When the (110) surface of LaYRuCu [F-43m] (7.3 Å film) is calculated with WC, the density of electronic states g(E) within roughly 0.2 eV on either side of the Fermi level is 0.751 states/eV per atom.
We ran DFT-LDA on a (101̄0)-oriented film of AuBi (about 12 Å thick) and found that its density of electronic states g(E) within roughly 0.2 eV on either side of the Fermi level is 0.394 states/eV per atom.
We ran DFT (PBEsol) on Ni₂SeTe₂ [P1̄] and found that its density of electronic states g(E) within roughly 0.2 eV on either side of the Fermi level is 0.607 states/eV per atom.
We ran DFT (PBEsol) on TaMnCo₂ [Fm3̄m] and found that its density of electronic states g(E) within roughly 0.2 eV on either side of the Fermi level is 0.681 states/eV per atom, its average v_F is 3.112 10⁵ m/s, its DOS spin polarization near E_F is 50.33 %, its G_VRH is 87.06 GPa, its polycrystalline Young's modulus (Hill) is 230.6 GPa and its elastic constant C11 is 297.6 GPa.
When NbS2 [R-3m] is calculated with rev-vdW-DF2, the density of electronic states g(E) within roughly 0.2 eV on either side of the Fermi level is 0.604 states/eV per atom and the average v_F is 4.322 10⁵ m/s.
When ZrPdIn₂(001) [Cmcm] (13.9 Å film) is calculated with hybrid DFT (HSE06), the density of electronic states g(E) within roughly 0.2 eV on either side of the Fermi level is 0.404 states/eV per atom.
When CdSb₂(0001) [P3̄m1] (5.5 Å film) is calculated with hybrid DFT (HSE06) (remark: doubtful), the density of electronic states g(E) within roughly 0.2 eV on either side of the Fermi level is 0.610 states/eV per atom.
We ran r2SCAN+rVV10 on FeNi₆(101̄1) [R3̄] (12.3 Å film) and found that its density of electronic states g(E) within roughly 0.2 eV on either side of the Fermi level is 0.987 states/eV per atom, its DOS spin polarization near E_F is -69.47 % and its largest on-site spin moment is 3.146 μB.
When Ti₄CuGa₅(101) [P4/m] (13.1 Å film) is calculated with hybrid DFT (HSE06), the density of electronic states g(E) within roughly 0.2 eV on either side of the Fermi level is 0.439 states/eV per atom.
When Ti₂V₂Mn [I4/mmm] is calculated with DFT (r2SCAN), the density of electronic states g(E) within roughly 0.2 eV on either side of the Fermi level is 1.044 states/eV per atom.
We ran DFT (r2SCAN) on CoNi₅(110) [P4/mmm] (3.5 Å film) and found that its density of electronic states g(E) within roughly 0.2 eV on either side of the Fermi level is 1.267 states/eV per atom, its DOS spin polarization near E_F is -74.15 % and its largest on-site spin moment is 2.031 μB.
When TaNbNi(100) [Fddd] (3.8 Å film) is calculated with hybrid DFT (HSE06) (remark: doubtful: the average over energy may be far from the value at the Fermi level itself, and can even change the other way), the density of electronic states g(E) within roughly 0.2 eV on either side of the Fermi level is 0.714 states/eV per atom.
When Pt₂Cu(0001) [P6₃/mmc] (19.7 Å film) is calculated with DFT (r2SCAN) (remark: doubtful), the density of electronic states g(E) within roughly 0.2 eV on either side of the Fermi level is 0.903 states/eV per atom.
When the (010) surface of In5P2Sb3 [Immm] (8.7 Å film) is calculated with DFT (r2SCAN), the density of electronic states g(E) within roughly 0.2 eV on either side of the Fermi level is 0.570 states/eV per atom.
We ran DFT (r2SCAN) on Y₃IrPd₂Al₃(101̄0) [P6̄2m] (12.1 Å film) and found that its density of electronic states g(E) within roughly 0.2 eV on either side of the Fermi level is 0.667 states/eV per atom.
We ran hybrid DFT (HSE06) on the (100) surface of YTaAl [P4/nmm] (8.1 Å film) and found that its density of electronic states g(E) within roughly 0.2 eV on either side of the Fermi level is 0.743 states/eV per atom.